a mean-field microkinetic model on rev-vdW-DF2 (worse than guessing on published processes) gives W thermal ALD on W(110) with WO₂Cl₂ as the precursor and HCOOH as the co-reactant (doses: 10 Pa for 2 s then 100 Pa for 10 s, with 5 s purges) (remark: this model missed its lab check; saturation is unsure, as dense layers rebuild the surface; no growth of W, with solid W17O47 favoured; that may be false, as this functional puts deposition too far uphill) a net W GPC at 200 °C of 0.00 atoms/nm², a net W GPC at 300 °C of 0.00 atoms/nm² and a net W GPC at 400 °C of 0.00 atoms/nm².